Simulation summary

1. initially bare Si(100), with buckled dimers (p(2×2)), after adding 8.5 F per nm², one impact of a neutral 25 eV Ar atom, incident along the normal, on a line that passes 0.78 Å from F 1.4 Å above the top and 0.24 Å from Si 0.1 Å below the top, slab at 0 K: r2SCAN molecular dynamics (remark: not checked against measurements; one trajectory, not a mean) reflected Ar kinetic energy 0.24 eV, energy ratio E_1/E_0 of the scattered Ar projectile 0.9 %, outgoing angle of the reflected argon atom with respect to the surface normal 3 °, scattering angle of reflected Ar relative to the incident direction 177 °
2. Mo(110), with half a layer of O in threefold hollows (2×1), one impact of a neutral 15 eV Ar atom, incident along the normal, aimed at a point 0.1 Å from the highest Mo atom, on a line that passes 1.77 Å from O 1.1 Å above the top and 1.78 Å from O 1.1 Å above the top, slab at 0 K: r2SCAN molecular dynamics (remark: not checked against measurements; one trajectory, not a mean) reflected Ar kinetic energy 5.52 eV, energy ratio E_1/E_0 of the scattered Ar projectile 36.8 %, outgoing angle of the reflected argon atom with respect to the surface normal 41 °, scattering angle of reflected Ar relative to the incident direction 139 °
3. unsupported monolayer h-BN, one impact of a neutral 15 eV Ar atom, incident along the normal, aimed at a point 0.1 Å from the highest B atom, on a line that passes 0.10 Å from B at the top and 1.38 Å from N at the top, slab at 0 K: RPBE molecular dynamics (remark: not checked against measurements; one trajectory, not a mean) reflected Ar kinetic energy 1.10 eV, energy ratio E_1/E_0 of the scattered Ar projectile 7.3 %
4. fluorinated monoclinic HfO2(-111) with 18.3 × 10¹⁴ F atoms/cm², one impact of a neutral 25 eV Ar atom, incident at 30° from the normal, on a line that passes 1.72 Å from F 1.0 Å above the top and 1.09 Å from Hf 0.5 Å below the top, slab at 0 K: r2SCAN molecular dynamics (remark: not checked against measurements; one trajectory, not a mean) reflected Ar kinetic energy 2.78 eV, energy ratio E_1/E_0 of the scattered Ar projectile 11.1 %, outgoing angle of the reflected argon atom with respect to the surface normal 26 °, scattering angle of reflected Ar relative to the incident direction 124 °